Formula  Symmetry  Case  Theory  Remark  Result  observed
CdGa2SnO6  P-3m1  neutral O vacancy (next to 3 Sn), 30-atom cell, from the pure elements  GGA-PBE  doubtful: it includes the strain energy of another functional's geometry  formation energy 3.17 eV  -
AlGaN3Sc(010) slab  Imm2  8.8-Å-thick slab  GGA-PBE  -  electron affinity 2.58 eV  -
Hf2Se6V  C2/m  -  PBE+D3(BJ)  -  lattice constant a 13.58 Å; lattice constant b 3.595 Å; lattice constant c 8.656 Å; density 7.236 g/cm³; mean distance to the nearest neighbour 2.587 Å; β of the conventional cell 106.7 °  -
Pt4S8Se5Sn4Te3  Cm  -  PET-MAD-S 1.6 (machine-learned potential)  doubtful: it includes the strain energy of another functional's geometry  energy of mixing from SnPtS2Se2 and SnPtS2Te2 in the P3m1 structure 16.43 meV/atom  -
NiH  Fm-3m  (110) surface, 11.7 Å film  r²SCAN  -  density of states within about 0.2 eV of the Fermi level 0.487 states/eV per atom  -
CGe4Si5  R3m  -  GGA-PBEsol  -  lattice constant a 3.766 Å; lattice constant c 46.39 Å  -
alpha-zirconium(0001) slab  P6_3/mmc  12.8-Å-thick slab  DFT-LDA  -  work function 4.62 eV  Zr (P63/mmc): work function = 4.05 eV (thermionic)
Si3Sn(11-20) slab  P3m1  hydrogen-terminated film, 4.0 Å thick  HSEsol  -  electron affinity 2.53 eV  -